We ran r²SCAN on HSE06 geometries on the complex formed by fluorine at the oxygen position and titanium at the zirconium position (F_O–Ti_Zr) in monoclinic zirconium dioxide (charge -1, spin 1, on the O site with 3 Zr at a mean 2.09 Å, about C1 symmetry, nucleus: F with 2 Zr at 2.15 to 2.26 Å and 1 Ti at 2.20 Å, part of the defect, 2.2 Å from the atom with the most spin) (remark: in a test radical the isotropic part was over 25% off the all-electron value) and found that its ¹⁹F isotropic hfc constant is 25.3 MHz and its anisotropic ¹⁹F hyperfine constant b (A∥ = a + 2b) is -3.58 MHz.

We ran r²SCAN on HSE06 geometries on the complex formed by fluorine at the oxygen position and fluorine at the oxygen position (F_O–F_O) in HfO2 (hafnia) (Pca21) (charge +1, spin 1/2, on the O site with 3 Hf at a mean 2.10 Å and the O site with 3 Hf at a mean 2.10 Å, about C1 symmetry, nucleus: F with 3 Hf at 2.17 to 2.34 Å, part of the defect, 2.17 Å from the atom with the most spin) (remark: this charge is never the stable one; the electron may be partly the host's own; in a test radical the isotropic part was over 25% off the all-electron value) and found that its ¹⁹F isotropic hfc constant is 16.3 MHz and its anisotropic ¹⁹F hyperfine constant b (A∥ = a + 2b) is 4.50 MHz.